Calculated properties

- hydroxylated (101) face of α-cristobalite SiO₂ with 4.9 OH nm⁻² present as single silanols, band of the bend of OH bonded to Si (mixed with the Si-O stretch of OH bonded to Si; motion of the slab's own bonds; the highest in wavenumber of 3 such; one mode per cell) at the reacting site after the step Hf-O-H* + ZrCl4 → Hf-O-ZrCl3* + HCl (earlier: HfCl4 binds at O-H and loses Cl as HCl, then H2O replaces the grafted group's Cl with OH, releasing HCl (three times)), computational cell 1.6 nm² in area: rev-vdW-DF2 (remark: not checked against measurements; the product may have lower forms) infrared intensity (per cell, field normal to the surface) 0.0 km/mol
- surface reaction Al(CH₃CH(CH₂)CH₃)3(ads) + CuCl(ads) → Al(CH₃CH(CH₂)CH₃)3Cl(ads) + Cu(ads) on θ-CuAl₂(001) with Al termination: harmonic transition-state theory on RPBE//rev-vdW-DF2 (remark: the surface itself rearranges; only an estimate, as no saddle converged; further bonds break past the saddle) log10 of the backward rate constant in s⁻¹ (300 °C, per site at unit coverages) -1.8
- single gas-phase pair of neutral Te and Hf atoms, lowest state found, referenced to the free atoms: scalar-relativistic Hartree-Fock (remark: not checked against measurements) interaction energy (0.4 Å apart) 8206.9 eV, interaction energy (0.45 Å apart) 5647.4 eV, interaction energy (0.5 Å apart) 4011.9 eV, interaction energy (0.6 Å apart) 2182.2 eV, interaction energy (0.7 Å apart) 1250.7 eV, interaction energy (0.8 Å apart) 740.1 eV
- ScAl₂ [Fd-3m], exactly stoichiometric: RPBE + transition-state theory with r²SCAN vibrations (remark: the same calculation in r2SCAN missed its lab check on diffusion in compounds; a lower path may exist) Arrhenius activation energy at 300 °C of the net-transport (not tracer) diffusivity of Al 1.88 eV, log10 of the net-transport (not tracer) diffusivity of Al in cm²/s at 100 °C -26.5, log10 of the net-transport (not tracer) diffusivity of Al in cm²/s at 300 °C -17.7, log10 of the net-transport (not tracer) diffusivity of Al in cm²/s at 400 °C -15.2
- (0001) surface of wurtzite CoO bearing 5.7 bridging OH groups per square nanometre, representing cobalt native oxide, reaction Ru(tmm)(CO)3 → C7H5O3Ru* + H* (by C-H scission, and then H2O leaves to the gas; Ru(tmm)(CO)3 = tricarbonyl(trimethylenemethane)ruthenium) at a full inhibitor layer of acetylacetone (enol) (bound by Hacac + OH* → C5H7O2* + H2O; 2.8 per nm²), 1.40 nm² supercell, gas pressure 10 Pa: transition-state theory on optB88-vdW//r²SCAN+rVV10 (remark: not checked against measurements; this method nearly closes the oxide's gap; with estimated vibrations) log10 of the net rate per site in s⁻¹, ignoring competing reactions (150 °C) -21.4, log10 of the net rate per site in s⁻¹, ignoring competing reactions (250 °C) -16.8, log10 of the net rate per site in s⁻¹, ignoring competing reactions (350 °C) -13.6
- free-standing (100) slab of tetragonal (P42/nmc) Hf₀.₅Zr₀.₅O₂ with 8 cation layers, indexed on a 3.6 × 3.6 × 5.2 Å cell, Hf and Zr in alternate planes, in-plane lattice relaxed, with areas as cut, bare: r²SCAN+rVV10 (remark: not checked against measurements; the film left that phase as it relaxed, and what it became depends on the search) mean bond length of O bound to 3 cations (at the surface) 2.13 Å, mean Bader charge of O bound to 3 cations (at the surface) -1.31 e
- elemental rhodium (Rh) [Fm-3m], freestanding 1.1 nm (111) film, 5-atomic-layer slab, ordered H adsorption on the top side at a coverage of 8 × 10¹⁴ atoms/cm², conduction along [10-1] at 300 K: r2SCAN meta-GGA (remark: not checked against measurements; magnetic here, unlike the bulk, perhaps spuriously; functionals differ widely on its moments) ballistic conductance per width (Fermi level shifted by -0.2 eV) 24.3 G₀/nm, ballistic conductance per width (Fermi level shifted by -0.1 eV) 23.7 G₀/nm, ballistic conductance per width (Fermi level shifted by +0.1 eV) 23.2 G₀/nm, ballistic conductance per width (Fermi level shifted by +0.2 eV) 22.7 G₀/nm
- Hf₀.₅Zr₀.₅O₂/SiO₂ on a (001)-oriented silicon substrate, Si dangling bond (backed by three Si) (charge 0; spin moment 1 μB; 0.7 Å into the Si from the Si/SiO2 interface at the channel's lower face; nearest its centre are Si at 0.0 Å, Si at 2.3 Å and Si at 2.3 Å) in a stack: PBEsol on HSE06 geometries (remark: atoms' shifts narrowly missed their lab check; one small model of the interface) initial-state Si 2p binding-energy shift caused by the defect (one atom 0.0 Å from the defect's centre) 0.25 eV, initial-state Si 2p binding-energy shift caused by the defect (mean over 2 atoms 2.3 Å from the defect's centre) 0.08 eV, initial-state Si 2p binding-energy shift caused by the defect (one atom 2.4 Å from the defect's centre) -0.02 eV, initial-state Si 2p binding-energy shift caused by the defect (mean over 2 atoms 3.4 Å from the defect's centre) 0.04 eV, initial-state O 1s binding-energy shift caused by the defect (one atom 3.5 Å from the defect's centre) -0.03 eV, initial-state O 1s binding-energy shift caused by the defect (mean over 3 atoms 3.6 Å from the defect's centre) -0.04 eV
- amorphous In-Zn oxide (In:Zn = 1:2), O atom (bonded to 2 In and 2 Zn at 1.97 to 2.20 Å) (the higher in coupling of 2 such), defect-free, quenched sample 1: LAK on r²SCAN geometries (remark: such values missed their lab check; a learned potential made the glass) quadrupole coupling C_Q of ¹⁷O 1.98 MHz
- interstitial H at the coincidence interface of tetragonal MoSi2(110) with N-terminated WC-type TaN(0001), one solute atom per 0.71 nm², matched at 4:9 surface cells, rotated by 0.1°, TaN strained by 2.8% and 2.5%: RPBE (remark: not checked against measurements; an idealized interface, with no sites tried inside the TaN) segregation energy from an interstitial site in bulk MoSi2 (negative if bound) (most stable site) -1.74 eV
- bare Ru(0001) surface, ordered monolayer of the phosphonic acid C6H7O3P (R-PO(OH)2 → RPO3* + H2, R = phenyl), Γ = 4.54 molecules nm⁻², 2/cell: rev-vdW-DF2 (remark: not checked against measurements) reaction energy per molecule (from the uncoated surface and the gas, negative if favourable) -2.27 eV, reaction energy per area (from the uncoated surface and the gas, negative if favourable) -10.3 eV/nm², work function of the uncoated surface 5.33 eV
- gaseous PH(NHMe)2, name: bis(methylamino)phosphine: PBE0-D3(BJ)//ωB97X-D3(BJ) (remark: not checked against measurements) vertical ionization energy 8.40 eV, adiabatic ionization energy 7.49 eV